We ran the Bethe-Salpeter equation (on r2SCAN's bands) on SrO (space group P63/mmc) and found that its Bethe-Salpeter binding energy Eb of the first singlet exciton is 0.622 eV, its first bright exciton energy above S1 is 87 meV, its total oscillator strength f_tot of the first bright exciton is 1.42 per nm³, its lowest bright exciton oscillator strength for optimally polarised light is 4.3 per nm³ and its exciton singlet–triplet splitting is 33.4 meV. When Al1 O4 P1 (space group C2) is calculated with the Bethe-Salpeter equation (on r2SCAN's bands), the Bethe-Salpeter binding energy Eb of the first singlet exciton is 1.874 eV, the offset above S1 of the lowest singlet exciton that is not optically dark is 607 meV and the exciton singlet–triplet splitting is 121.8 meV.